{"formula": "zinc-blende boron monophosphide", "case": "Cu replacing B, q = -2, n_def = 1 × 10²⁰ cm⁻³, no scattering by free carriers", "xc": "r2SCAN + T-matrix and Boltzmann transport", "remark": "this method missed its lab check on dopants that give free carriers", "average phonon-defect scattering rate at 1.5 THz [ns⁻¹]": 0.16, "average phonon-defect scattering rate at 2 THz [ns⁻¹]": 0.60, "average phonon-defect scattering rate at 3 THz [ns⁻¹]": 5.6, "average phonon-defect scattering rate at 4 THz [ns⁻¹]": 83, "average phonon-defect scattering rate at 6 THz [ns⁻¹]": 100, "average phonon-defect scattering rate at 8 THz [ns⁻¹]": 110}
{"formula": "silicon-doped GeO2 in the rutile (P42/mnm) structure (Si on 6.25% of Ge sites, 2.2×10²¹ Si atoms per cm³)", "case": "neutral dopants on a regular lattice, r2SCAN cell of the dopant-free crystal, SOC off", "xc": "DFT-r2SCAN", "remark": "not checked against measurements", "impurity scattering potential for electrons (rms matrix element times cell volume) at q = 0.90 Å⁻¹ and 1.89 eV from the conduction band edge [eV Å³]": 37}
{"formula": "baddeleyite-type hafnium dioxide", "case": "La replacing Hf neighboring Nb replacing Hf, charge 0, atom: O with 1 Nb at 1.95 Å and 2 Hf at 2.13 to 2.18 Å, 1.9 Å from the defect", "xc": "r2SCAN ΔSCF", "remark": "such values missed their lab check", "oxygen 1s core-electron binding energy minus its value at the same site in the defect-free lattice [eV]": 0.40, "O 1s core-level shift with respect to the site-averaged pristine bulk value [eV]": 0.16, "initial-state O 1s binding-energy shift with respect to the corresponding site in the pristine crystal [eV]": 0.65, "final-state contribution to the O 1s core-level shift relative to the same site in the perfect crystal [eV]": -0.25}
{"formula": "amorphous indium gallium zinc oxide with an atomic ratio of In:Ga:Zn = 1:4:1", "case": "O atom (bonded to 2 Ga and 1 Zn; 3.79 Å from the defect) at an O vacancy (charge +2; the missing O was bonded to 1 In, 1 Ga and 1 Zn; nearest metals Ga at 2.4 Å, Zn at 2.6 Å, In at 2.6 Å, Ga at 2.8 Å and Ga at 2.9 Å)", "xc": "LAK on r2SCAN geometries", "remark": "such values missed their lab check; a learned potential made the glass", "¹⁷O QCC (C_Q) [MHz]": 5.78}
{"formula": "AlSb (F-43m) with a substitutional carbon concentration of 1.1×10²¹ cm⁻³ (6.25% of the aluminum sublattice)", "case": "non-SOC calculation, ordered array of charge-neutral dopants, undoped r2SCAN+rVV10 cell parameters", "xc": "TASK on r2SCAN geometries", "remark": "not checked against measurements", "C contribution to the conduction band minimum [%]": 8.5, "energy of the minority-spin conduction band edge relative to the majority-spin edge [eV]": 0.092}
{"formula": "O vacancy with added F near the interface of orthorhombic Hf0.5Zr0.5O2(100) on amorphous SiO2", "case": "offset 5.9 Å from interface no. 1 toward the interior of the orthorhombic Hf0.5Zr0.5O2", "xc": "DFT-HSE06", "remark": "one site in one model; this method missed its lab check", "defect charge transition energy (+1/0) above the valence band edge of orthorhombic Hf0.5Zr0.5O2 [eV]": 5.16}
{"formula": "(101) surface of α-cristobalite SiO2 with a single-silanol density of 4.9 nm⁻²", "case": "etch step (*NH)SiF2(CH3) + HF(g) + H2O(g) → *NH2 + H2O(g) + SiF3(CH3)(g) (HF breaking the last Si-N back bond, with H2O as the proton's relay), 1.63 nm² supercell", "xc": "r2SCAN+rVV10", "remark": "this method missed its lab check on barriers", "activation energy from the adsorbed state [eV]": 0.58, "TS energy relative to isolated reactants [eV]": -0.84, "transition-state energy relative to the adsorbed products [eV]": 0.56, "overall reaction barrier, taken as the greatest climb from any state to a later one on the energy profile including desorption [eV]": 0.89}
{"formula": "reaction Rh(acac)(cod)* + O* → Rh(cod)* + CH3C(O)2CHC(CH3)O* on Rh(111) precovered with 5.1 O per nm²", "case": "1.57 nm² cell, acac: acetylacetonate, cod: 1,5-cyclooctadiene", "xc": "r2SCAN+rVV10//rev-vdW-DF2", "remark": "the same calculation in rev-vdW-DF2 missed its lab check on clean surfaces' barriers; the barrier may be far too high, as the path may not begin at the reactant's lowest pose; the barrier may be too low, as DFT didn't follow the whole path; DFT didn't follow the whole path; the slab's lower magnetic state isn't used", "barrier height from the separately adsorbed reactants [eV]": 1.75}
{"formula": "freestanding (001)-oriented monoclinic ZrO2 (P21/c) thin film with a thickness of 6 cation layers", "case": "2×1 cell, bare, 1 Sn_Zr per 54 Å² cell, dopants in the middle layers", "xc": "r2SCAN+rVV10", "remark": "not checked against measurements", "mean effective coordination number (ECoN) of Sn": 5.7, "average length of the bonds formed by tin [Å]": 2.070, "average Bader charge of Sn [e]": 2.56, "avg. bond-vector change (far from dopants) [Å]": 0.02}
{"formula": "non-crystalline Al2O3 layer over a non-crystalline InGaZn4O7 underlayer", "case": "O vacancy with added N (charge +4; spin moment 1 μB; 1.7 Å into the amorphous InGaZn4O7 from the interface; nearest its centre are N at 0.0 Å, O at 1.3 Å and O at 1.3 Å) in a stack", "xc": "PBEsol on HSE06 geometries", "remark": "atoms' shifts narrowly missed their lab check; one small model of the interface; includes a wider rearrangement of the stack; atoms move off their sites", "defect-induced ΔEB(O 1s) (initial state, one atom 1.3 Å from the defect center, lower of 2 distinct values there) [eV]": 2.57, "defect-induced O 1s BE shift without final-state effects (one atom 1.3 Å from the defect center, higher signed value of the 2 site types there) [eV]": 2.90, "initial-state Zn 2p BE with the defect minus that without it, for one atom 2.0 Å from the defect center [eV]": 0.94, "initial-state O 1s BE with the defect minus that without it, for one atom 2.6 Å from the defect center [eV]": 0.38, "initial-state Zn 2p BE with the defect minus that without it, for one atom 2.8 Å from the defect center [eV]": 0.85, "initial-state Al 2p BE with the defect minus that without it, for one atom 2.8 Å from the defect center [eV]": 0.81}
{"formula": "Ru(0001), with a quarter layer of O in hcp hollows (2×2)", "case": "C atom (bonded to H, 2 C and Ru; one of 5 alike) of intact adsorbed (benzene)(1,3-cyclohexadiene)ruthenium, coverage 0.99 per nm²", "xc": "r2SCAN+rVV10", "remark": "partly dissociated, with a bond stretched by over 18%; at best metastable, as a reacted form is lower", "d(C–H) [Å]": 1.09, "shortest C–C bond length [Å]": 1.42, "max. C-C bond distance [Å]": 1.43, "d(C–Ru) [Å]": 2.13, "vertical distance above the highest heavy atom of the adsorbate-free surface [Å]": 2.3}
{"formula": "GaAs", "sg": "F-43m", "case": "Sn on Ga's site at the Ga core of the 30° Shockley partial, Burgers vector 1/6⟨112⟩, line along ⟨110⟩, glide plane (111), core structure: glide set, with its core atoms paired along the line, one defect per 16.0 Å of line", "xc": "HSE06 on r2SCAN geometries", "remark": "not checked against measurements", "lowest-formation-energy charge state in the dislocation core, EF at midgap [e]": 1, "stable q (bulk site, EF − EV = Eg/2) [e]": 1}
{"formula": "initially bare amorphous InGaZnO4, then with 3.4 HBr per nm² added", "case": "recoil ejection of Br from the surface, PKA: outermost Br with 1 Br–In bond to the surface, E_PKA = 4.614 eV, direction: outward normal, cell: 1.16 nm², temperature: 0 K, one trajectory", "xc": "r2SCAN molecular dynamics", "remark": "the fragment may still share charge with the slab where its flight was stopped; a learned potential made the glass", "restoring force on Br at 155.8 fs [eV/Å]": 0.29}
{"formula": "beta-trisilicon tetranitride", "case": "P replacing Si neighboring Ti replacing Si, charge -2, spin 1/2, about C1 symmetry, nucleus: Si with 4 N at 1.68 to 1.75 Å, 3.1 Å from the atom with the most spin, the lower in isotropic coupling's size of 2 such", "xc": "DD-PBE0 on HSE06 geometries", "remark": "the isotropic part lacks core polarization", "A_iso(²⁹Si) [MHz]": -19.3, "²⁹Si dipolar hyperfine coupling T (A∥ = a_iso + 2T) [MHz]": -0.48}
{"formula": "SiH3N(CH3)2/Ti5Si3(0001) with mixed Si/Ti termination", "xc": "rev-vdW-DF2", "remark": "this method missed its lab check on binding energies; the program warned about an electronic state", "harmonic ΔG_ads at 200 °C, 10 Pa [eV]": -1.57, "harmonic ΔG_ads at 300 °C, 10 Pa [eV]": -1.27, "harmonic ΔG_ads at 400 °C, 10 Pa [eV]": -0.97}
{"formula": "Si(100)-(2×1), with one H on each dimer atom", "case": "band of the C-H stretch of CH bonded to two C and Si (one mode per cell) at the reacting site after the step Si-H* + CoCp2 → Si-C5H5* + CoH(C5H5), 1.2 nm² cell", "xc": "DFT-PBEsol", "remark": "the product may have lower forms", "ω_harm [cm⁻¹]": 2982}
{"formula": "amorphous oxide of In and Ga in the atomic ratio 1:5", "case": "O atom (bonded to 1 In and 2 Ga; 3.55 Å from the defect) at interstitial H (charge +1; as a hydroxyl; nearest metals Ga at 2.5 Å, In at 2.6 Å, Ga at 2.6 Å, Ga at 2.7 Å and In at 2.8 Å)", "xc": "HSE06 on r2SCAN geometries", "remark": "such values missed their lab check; a learned potential made the glass", "¹⁷O QCC (C_Q) [MHz]": 5.20}
{"formula": "4H-SiC(000-1), with one H on each top C atom, after adsorbing 24.4 O per nm²", "case": "0.98 nm² cell", "xc": "r2SCAN+rVV10", "remark": "a rebuilt layer, which a real surface needn't reach; from a provisional projection; on the hexagonally stacked one of this polytype's two terraces", "average ICOHP of the intact Si–C back bonds before surface modification (lifted surface Si bonded to 2 added O) [eV]": -7.27, "⟨ICOHP⟩ of intact Si–C back bonds after modification (lifted surface Si carrying 2 added O) [eV]": -7.61}
{"formula": "surface reaction SiH3Cl(ads) → SiH2Cl(ads) + H(ads) on Co/Si-terminated CoSi(100) initially covered with PF3 at 4.3 per nm²", "case": "1.17 nm² surface supercell", "xc": "rev-vdW-DF2", "remark": "not checked against measurements; it may split as it lands", "reaction energy at infinite separation of the adsorbed species [eV]": -0.02}
{"formula": "an O vacancy near the interface of Al2O3 on GaN(0001)", "case": "1.1 Å into the amorphous Al2O3 from interface 2, the N face, (000-1), of GaN against Al2O3", "xc": "DFT-r2SCAN", "remark": "one site in one model; a nearby site is lower; a lower state of another sort isn't counted; a lower structure may be missing; the same calculation in HSE06 missed its lab check", "thermodynamic charge transition level ε(+2/+1) referenced to the GaN valence band maximum [eV]": 0.66}
{"formula": "5-layer stack of H-MoTe2 in AbA CaC BcB CaC AbA stacking", "case": "registry given bottom first, anions in caps", "xc": "rev-vdW-DF2", "remark": "not checked against measurements", "in-plane lattice parameter a constrained to the monolayer value [Å]": 3.523, "potential step (top vacuum minus bottom vacuum) [mV]": 0.0, "out-of-plane polarization P_2D (positive upward) [pC/m]": 0.000}
{"formula": "(-111)-oriented β-ZrF4 surface", "case": "ligand transfer F* + SiBr4 → Br* + SiFBr3, which hands Br to a top Zr atom (originally bonded to 6 F), surface unit cell of 1.80 nm²", "xc": "r2SCAN+rVV10", "r(Br-Zr) at the TS, bond formed [Å]": 2.69, "r(Si-F) at the TS, bond formed [Å]": 1.75, "Si-Br separation at the saddle point (bond broken in the reaction) [Å]": 2.57, "F-Zr separation at the saddle point (bond broken in the reaction) [Å]": 2.19, "lower bound on the magnitude of the transition-state imaginary frequency [cm⁻¹]": 34}
{"formula": "wurtzite gallium(III) nitride", "sg": "P63mc", "case": "Cd replacing Ga neighboring Si replacing Ga, charge 0, C1 symmetry, local vibrational mode: the 2nd highest of 10 found about its light atoms, mainly a stretch of N-Si", "xc": "PBEsol at r2SCAN's lattice", "remark": "the defect has a further local mode, which wasn't calculated; may lie within the host's longitudinal optical band", "harmonic vibrational wavenumber [cm⁻¹]": 761}
{"formula": "bare W(110) slab", "case": "surface W atom (bonded to 10 W, and to C and Al of the adsorbate; 0.1 Å above the adsorbate-free surface's top heavy atom; one of 2 alike) beside intact adsorbed AlEt3, surface coverage 0.88 nm⁻²", "xc": "r2SCAN ΔSCF on r2SCAN+rVV10 geometries", "remark": "its lab check passed, but had no case like this; at best metastable, as a reacted form is lower", "BE(W 4f7/2) relative to the Fermi edge with single-line experimental calibration [eV]": 31.11, "ΔBE(W 4f7/2) vs. the substrate peak [eV]": -0.28, "initial-state component of the W 4f7/2 binding energy shift with respect to the substrate line [eV]": -0.14, "relaxation contribution to the W 4f7/2 chemical shift with respect to the substrate peak [eV]": -0.14}
{"formula": "Si vacancy near the interface of HfO2/SiO2 on (001)-oriented Si", "case": "in Si, 3.0 Å from interface 1 (upper Si(001) face in contact with SiO2), site coordinated by 4 Si", "xc": "DFT-HSE06", "remark": "one site in one model; a nearby site is lower; a lower state of another sort isn't counted; not converged with the cell's size; this method missed its lab check; includes rebonding", "vertical CTL (-1 → -2) referenced to the Si VBM [eV]": 1.21, "reorganization energy in the final charge state, q = -1 → -2 [eV]": 0.26, "vertical CTL (-2 → -1) referenced to the Si VBM [eV]": 0.61, "reorganization energy in the final charge state, q = -2 → -1 [eV]": 0.34, "configuration-coordinate difference ΔQ between the -1 and -2 charge states [amu^½ Å]": 7.1}
{"formula": "tantalum trialuminide", "sg": "I4/mmm", "case": "C interstitial defect neighboring a vacancy on the Al sublattice, Al(2b) vacancy in the D0₂₂ phase", "xc": "RPBE + defect scattering theory", "remark": "not checked against measurements; only the initial slope, as a whole at.% may add far less; spin-orbit coupling would change it", "isotropic average of the dilute-limit defect resistivity per at.% [μΩ cm per at.%]": 33.0}
{"formula": "disilicon dinitride oxide", "case": "O primary knock-on atom (PKA), sinoite structure with c < b < a, coordination 2 Si, 200-atom supercell at 0 K, recoil ≈3° away from [001], 79° from the nearest bond vector, path missing the O atom 4.8 Å ahead by 0.2 Å, one trajectory with a 17.2 eV recoil", "xc": "RPBE on r2SCAN geometries", "remark": "not checked against measurements; may be off, as a trajectory didn't conserve energy well", "highest potential energy of any trajectory frame, referenced to the ideal crystal [eV]": 12.76}
{"formula": "amorphous oxide of Ga and Zn in the atomic ratio 5:1", "case": "O atom (bonded to 3 Ga; 2.77 Å from the defect) at an O vacancy holding one H (charge +1; as H on metal; the missing O was bonded to 3 Ga; nearest metals Ga at 1.9 Å, Ga at 2.0 Å, Ga at 2.1 Å, Ga at 3.0 Å and Ga at 3.5 Å)", "xc": "HSE06 on r2SCAN geometries", "remark": "such values missed their lab check; a learned potential made the glass", "¹⁷O QCC (C_Q) [MHz]": 5.41}
{"formula": "the reaction Zr(CH3)2Cp2* → Zr(cyclo[CCHCHCHCH])(CH3)2(Cp)* + H* on Al-terminated D023-ZrAl3(110)", "xc": "optB88-vdW//rev-vdW-DF2", "remark": "this method puts whole depositions too far uphill", "reaction energy at infinite separation of the adsorbed species [eV]": -0.39}
{"formula": "ordered GeSe0.25S0.75", "sg": "P-1", "case": "Mo interstitial defect, chemically ordered alloy, growth conditions giving the lowest formation energy, Δμ(Mo) = -1.78 eV with respect to elemental Mo", "xc": "r2SCAN+rVV10 with HSE06 band edges", "remark": "a lower state may be missing; not checked against measurements", "formation energy at the VBM for charge state -3 [eV]": 8.13, "formation energy at the VBM for charge state -4 [eV]": 9.29, "formation energy for EF in the middle of the band gap [eV]": 4.16}
{"formula": "Ir(Me-amd)(CO)2 adsorbed on Ir(111) precovered with 1.9 Me-amd per nm²", "case": "1.61 nm² cell, Me-amd: N,N'-dimethylacetamidinate", "xc": "rev-vdW-DF2", "shortest Ir-Ir bond length at the adsorbate/surface interface [Å]": 2.59, "minimum adsorbate–surface N–Ir distance [Å]": 2.04, "minimum adsorbate–surface C–Ir distance [Å]": 2.02, "r_max(Ir–N), adsorbate-internal bonds [Å]": 2.31, "r_max(C–N), adsorbate-internal bonds [Å]": 1.49, "d_C–C of the adsorbed species [Å]": 1.52}
{"formula": "substitutional N on an O site near the amorphous SiO2/amorphous InGaZnO4 interface", "case": "3.0 Å into the amorphous InGaZnO4 from interface 1, at a site bonded to 1 Ga + 1 In + 2 Zn, Fermi level at the VBM of amorphous InGaZnO4, against N2 molecules and O2 molecules", "xc": "DFT-HSE06", "remark": "one site in one model; includes a wider rearrangement of the stack; an unsure charge correction; its depth differs with its charge; not checked against measurements", "E^f (q = +3) [eV]": -1.48}